Ge₂Li₁₂S₅ (R3̄m, No. 166) was studied in r2SCAN, where its net magnetic moment μ equals 0.00 μB per atom.
Re5RuN2 (P2/m) was studied in r2SCAN, where its net magnetic moment μ equals 0.00 μB per atom.
Within r2SCAN, YbIr3Ge2 (Imma) is found to have a net magnetic moment μ of 0.00 μB per atom.
Mg₃NZn (Pm3̄m, No. 221) was studied in r2SCAN+rVV10, where its net magnetic moment μ equals 0.00 μB per atom.
Ba₃O₆Tb₂ (P4₂/mnm, No. 136) was studied in r2SCAN (remark: 4f moments left out), where its net magnetic moment μ equals 0.00 μB per atom.
O₆Sr₄Ti (I4/mmm, No. 139) was studied in r2SCAN, where its net magnetic moment μ equals 0.00 μB per atom.
Within r2SCAN+rVV10, Bi₁₂MoSb₁₁Te₃₆ (P1, No. 1) is found to have a net magnetic moment μ of 0.00 μB per atom.
O₁₃Ti₁₀ (C2/m, No. 12) was studied in r2SCAN, where its net magnetic moment μ equals 0.00 μB per atom.
B₂C₄CsN (Amm2, No. 38) was studied in r2SCAN, where its net magnetic moment μ equals 0.00 μB per atom.
Pd₉Se (P4/nmm, No. 129) was studied in r2SCAN+rVV10 (remark: the magnetic order is undecided), where its net magnetic moment μ equals 0.24 μB per atom.
BeMg₃Te₄ (I4̄2m, No. 121) was studied in r2SCAN, where its net magnetic moment μ equals 0.00 μB per atom.
Cu₂HOs₅Zn₂ (P3̄m1, No. 164) was studied in r2SCAN, where its net magnetic moment μ equals 0.00 μB per atom.
full-Heusler Ni2HfSn (Fm-3m) was studied in r2SCAN, where its net magnetic moment μ equals 0.00 μB per atom.
BFe₃Pt (Pm3̄m, No. 221) was studied in r2SCAN, where its net magnetic moment μ equals 1.71 μB per atom.
GeF2 (P212121) was studied in r2SCAN, where its net magnetic moment μ equals 0.00 μB per atom.
Within r2SCAN, HfZrSi (P4/mbm) is found to have a net magnetic moment μ of 0.00 μB per atom.